At the r²SCAN level, the lanthanum iridium zinc antimonide La₂Ir₄ZnSb₃ (#115) shows an absorption of a small sphere in water (400 to 700 nm) of 15 μm²/μm³ and an absorption of a small sphere in water (700 to 1350 nm) of 6.1 μm²/μm³. At the r²SCAN level, Rh2Si (Pnma) shows an absorption of a small sphere in water (400 to 700 nm) of 15 μm²/μm³ and an absorption of a small sphere in water (700 to 1350 nm) of 4.1 μm²/μm³. At the r²SCAN level, intermetallic La₃Ir₂Cu₄ (#12) shows an absorption of a small sphere in water (400 to 700 nm) of 13 μm²/μm³ and an absorption of a small sphere in water (700 to 1350 nm) of 5.4 μm²/μm³. According to r²SCAN, Pd2Cu2Au (C2/m) has an absorption of a small sphere in water (400 to 700 nm) of 20 μm²/μm³ and an absorption of a small sphere in water (700 to 1350 nm) of 4.6 μm²/μm³. According to r²SCAN, YRhAg2 (I4/mmm) has an absorption of a small sphere in water (400 to 700 nm) of 13 μm²/μm³ and an absorption of a small sphere in water (700 to 1350 nm) of 6.7 μm²/μm³. According to r²SCAN, intermetallic Ta₂NbMn (#123) has an absorption of a small sphere in water (400 to 700 nm) of 11 μm²/μm³ and an absorption of a small sphere in water (700 to 1350 nm) of 4.3 μm²/μm³. At the r2SCAN+rVV10 level, intermetallic Sr₂Pd₄AuBi₃ (#115) shows an absorption of a small sphere in water (400 to 700 nm) of 26 μm²/μm³ and an absorption of a small sphere in water (700 to 1350 nm) of 8.5 μm²/μm³. According to r²SCAN, Mg5ZnIn2 (P63/mmc) has an absorption of a small sphere in water (400 to 700 nm) of 6.6 μm²/μm³ and an absorption of a small sphere in water (700 to 1350 nm) of 3.3 μm²/μm³.